{"compound": "NbZr₂Hf₂N₅", "space_group": "R3̄m", "system": "fixed Hf₂Ti₂NbN₅ cell", "method": "HSE06", "theoretical band gap E_g [eV]": 0.0}
{"compound": "CoTeBr", "space_group": "P3m1", "method": "vdW-DF2", "second-order elastic constant C33 [GPa]": 23.82, "second-order elastic constant C44 [GPa]": 3.98, "Hill-averaged Poisson ratio": 0.298}
{"compound": "SnPb₂SrTe₃S", "space_group": "Pm", "method": "B3LYP", "theoretical band gap E_g [eV]": 1.6}
{"compound": "ordered Zr₀.₅Ti₀.₅NiAuAl", "space_group": "P3m1", "method": "r2SCAN", "heat of formation [eV per atom]": -0.6}
{"compound": "C₈O₄Se₂", "space_group": "Pca2₁", "method": "TASK", "theoretical band gap E_g [eV]": 1.9}
{"compound": "Lu₂O₃", "space_group": "Cmcm", "system": "-1% equibiaxial strain in (010)", "method": "PBEsol", "median optical transition energy [eV]": 8.664, "strain energy [meV atom⁻¹]": 2.897, "mean in-plane normal stress in the tension-positive convention [GPa]": -3.372}
{"compound": "Co₂PtNb", "space_group": "Amm2", "method": "PET-OMat-S (machine-learned potential)", "heat of formation [eV per atom]": -0.3}
{"compound": "Hg₃Be₃SeTe₅", "space_group": "P3m1", "method": "MACE-MPA-0 (machine-learned potential)", "K_0 [GPa]": 47}
{"compound": "Nb₄TiN₅", "space_group": "C2/m", "system": "pressure: 12 GPa", "method": "PBEsol", "density of states within about 0.2 eV of the Fermi energy [states/eV per atom]": 0.395}
{"compound": "MgHg2ZnTe4", "space_group": "Pmm2", "method": "PBEsol", "electron effective mass [m0]": 0.04}
{"compound": "CsCl-type FeCo", "system": "uniaxially strained by +1.6% along [001]", "method": "r2SCAN", "density of states within about 0.2 eV of the Fermi energy [states/eV per atom]": 0.337, "avg. Fermi velocity v_F [10⁵ m/s]": 6.726, "near-E_F spin polarization [%]": -23.43, "maximum local spin moment [μB]": 3.100, "orbital part of the moment on the most strongly magnetic element [μB]": 0.046, "strain energy [meV atom⁻¹]": 1.772, "measured": "unstrained Fe0.5Co0.5 (B2, Pm-3m): ordered moment = 3 μB (for Fe, ordered alloy, approximate value, polarised neutron diffraction)"}
{"compound": "TaMnSr₂O₆", "space_group": "Fm3̄m", "method": "PBEsol", "density of states within about 0.2 eV of the Fermi energy [states/eV per atom]": 0.238, "near-E_F spin polarization [%]": -97.16, "maximum local spin moment [μB]": 1.897}
{"compound": "CoCrS2Br2", "system": "sheet, -1% uniaxial strain along a shortest lattice vector", "method": "LDA", "valence band maximum below the vacuum level [eV]": 5.7}
{"compound": "Pb₄MgS₃Se₂", "space_group": "R3m", "method": "r2SCAN", "volume [Å³/atom]": 33}
{"compound": "Ga₃Co₄Mn", "space_group": "Pmmm", "method": "r2SCAN", "remark": "doubtful", "volume [Å³/atom]": 12}
{"compound": "ScSiGeTaO₈", "space_group": "I4̄m2", "system": "+2.4% equibiaxial strain in (001)", "method": "r2SCAN", "strain perpendicular to the (001) plane [%]": -1.415}
{"compound": "CrMo₂WC₄", "space_group": "Imm2", "system": "Imm2 site ordering, fraction of unlike pairs = 44%", "method": "PBEsol", "theoretical band gap E_g [eV]": 0.0}
{"compound": "TaRuCoGa", "space_group": "P-43m", "method": "HSE06", "density of states within about 0.4 eV of the Fermi energy [states/eV per atom]": 0.204, "near-E_F spin polarization [%]": 93.27, "maximum local spin moment [μB]": 1.493}
{"compound": "Mg3ZnO4", "space_group": "Cmmm", "system": "on the lattice of Mg3MnO4", "method": "PET-OMat-S (machine-learned potential)", "Hill-averaged shear modulus G_H [GPa]": 84.95, "E_VRH [GPa]": 209.4, "Hill-averaged Poisson ratio": 0.233, "isotropic aggregate V_P [km/s]": 7.667, "transverse elastic wave velocity in the polycrystal [km/s]": 4.526, "elastic Debye temperature θ_D [K]": 690.1}
{"compound": "ordered Ba₀.₅Sr₀.₅Nb₂O₆", "space_group": "P2/m", "system": "+2.4% equibiaxial strain in (100)", "method": "HSE06", "theoretical direct band gap [eV]": 4.399, "measured": "unstrained Ba0.5Sr0.5Nb2O6 (alloy, P4bm): smallest direct gap = 4.4 eV (photoelectrolysis quantum efficiency)"}
{"compound": "Ti₂TaS₄Se₂", "space_group": "P3m1", "system": "fixed TaHf₂S₄Se₂ cell", "method": "r²SCAN+D3(BJ)", "density of states within about 0.2 eV of the Fermi energy [states/eV per atom]": 0.619}
{"compound": "HgCd₂Se₃", "space_group": "Imm2", "method": "r2SCAN", "Hill-averaged shear modulus G_H [GPa]": 14.71, "E_VRH [GPa]": 40.26, "Hill-averaged Poisson ratio": 0.369, "isotropic aggregate V_P [km/s]": 3.356, "transverse elastic wave velocity in the polycrystal [km/s]": 1.531}
{"compound": "Cr₂Ti₂N₃", "space_group": "I4/mmm", "system": "+6.75% shear, axes [110] and [001]", "method": "PBEsol", "density of states within about 0.2 eV of the Fermi energy [states/eV per atom]": 0.591, "strain energy [meV atom⁻¹]": 18.58, "τ_shear [GPa]": 9.313}
{"compound": "β-Pt₂Si", "method": "mBEEF", "density of states within about 0.2 eV of the Fermi energy [states/eV per atom]": 0.203}
{"compound": "AuWZr₂", "space_group": "P4/mmm", "method": "PBEsol", "volume [Å³/atom]": 19}
{"compound": "C14H18Ag2Cl4N2", "space_group": "C2/m", "system": "+3% biaxial strain in the (001) plane, other dimensions held", "method": "r²SCAN+D3(BJ)", "strain energy [meV atom⁻¹]": 1.683, "mean in-plane normal stress in the tension-positive convention [GPa]": 0.736}
{"compound": "6H-ZnS", "method": "HSE06", "a-axis lattice constant [Å]": 3.832, "unit-cell edge length c [Å]": 18.79, "density [g/cc]": 4.064, "average nearest-neighbor distance ⟨d_NN⟩ [Å]": 2.347, "shortest bond length from S to its first coordination sphere [Å]": 2.346, "maximum first-shell S–neighbour separation r_max [Å]": 2.351, "measured": "a = 3.82, c = 18.72 Å (6H), density = 4.099 g/cm³ (6H)"}
{"compound": "Pt₃Co₃FeMn", "space_group": "P4mm", "method": "MACE-MPA-0 (machine-learned potential)", "volume [Å³/atom]": 13}
{"compound": "Co₇W", "space_group": "Fm3̄m", "method": "LDA", "isotropic aggregate V_P [km/s]": 6.166, "transverse elastic wave velocity in the polycrystal [km/s]": 3.330, "elastic Debye temperature θ_D [K]": 505.2}
{"compound": "ordered Ga₀.₇₅Al₀.₂₅P₀.₂₅Sb₀.₇₅", "space_group": "Pmm2", "method": "PET-MAD-S 1.6 (machine-learned potential)", "heat of formation [eV per atom]": -0.3}
{"compound": "CdPb₃Te₄", "space_group": "Amm2", "method": "r²SCAN+rVV10", "directionally averaged hole effective mass (harmonic mean) [m0]": 0.164}
{"compound": "Hg₃PbTe₄", "space_group": "I4̄2m", "method": "HSE06", "theoretical band gap E_g [eV]": 0.9}